Task: estimate the PBEsol result for orthorhombic Mn2SnO4 in Cmmm.
Answer: formation energy -1.37 eV per atom

Task: estimate the PBEsol result for monoclinic SnPbGe3Si3 in Pm.
Answer: formation energy 0.16 eV per atom

Q: What does PBEsol give for TlIn4IBr4 in Imm2?
A: The formation energy is -0.69 eV per atom.

Q: What does HSE06 give for hexagonal SiGe5 in P63mc (remark: doubtful: it includes the strain energy of another functional's geometry)?
A: The formation energy is 0.03 eV per atom.

Q: What does PBEsol give for tetragonal Y3RhZn2 in P4/mmm?
A: The formation energy is -0.51 eV per atom.

Task: estimate the LAK result for Ti2MoPt in Fm-3m.
Answer: formation energy -0.70 eV per atom

Task: estimate the PBEsol result for RbAgAu2Se2 in C2/m.
Answer: formation energy -0.38 eV per atom

Q: What does r²SCAN give for BaNbP2O8 in C2/m?
A: The formation energy is -2.77 eV per atom.

Task: estimate the HSE06 result for VW2CN2 in C2.
Answer: formation energy -0.56 eV per atom

Q: What does r2SCAN+rVV10 give for MgZnCd2S2Se2 in Pm?
A: The formation energy is -0.98 eV per atom.

Task: estimate the r2SCAN+SOC result for hexagonal Sc3AgZn3Si2 in P-62m.
Answer: formation energy -0.61 eV per atom

Task: estimate the HSE06 result for cubic Zr6GaSi in Pm-3.
Answer: formation energy -0.31 eV per atom

Task: estimate the rVV10 result for Zr2PtS2Se4 in P3m1.
Answer: formation energy -1.07 eV per atom

Task: estimate the r2SCAN+rVV10 result for trigonal Sc2MnNi2Sn in P-3m1.
Answer: formation energy -0.46 eV per atom

Task: estimate the PBEsol result for CuGaSSe in I212121.
Answer: formation energy -0.53 eV per atom

Task: estimate the r²SCAN result for Ni5GeAs in P4/mmm.
Answer: formation energy -0.24 eV per atom

Q: What does LDA give for Cd3Zn2STe4 in Cm (remark: doubtful: it includes the strain energy of another functional's geometry)?
A: The formation energy is -0.41 eV per atom.

Q: What does PBEsol give for Na2Mg2AsBi in P4mm?
A: The formation energy is -0.50 eV per atom.

Task: estimate the r²SCAN result for rhombohedral Cs3AuC4N4 in R3c.
Answer: formation energy -0.28 eV per atom

Q: What does OFR2 give for hexagonal TaTi2C in P63/mmc (remark: doubtful: it includes the strain energy of another functional's geometry)?
A: The formation energy is -0.49 eV per atom.

Q: What does LDA give for rhombohedral RbLuTe2 in R-3m?
A: The formation energy is -1.33 eV per atom.

Q: What does MACE-MPA-0 (machine-learned potential) give for monoclinic Gd2Si2O7 in C2/m?
A: The formation energy is -3.36 eV per atom.

Q: What does GAM give for orthorhombic Ti5Sn in Cmmm?
A: The formation energy is -0.19 eV per atom.

Q: What does HSE06 give for tetragonal Mg2ScZrAu2In2 in P-4m2 (remark: doubtful: it includes the strain energy of another functional's geometry)?
A: The formation energy is -0.47 eV per atom.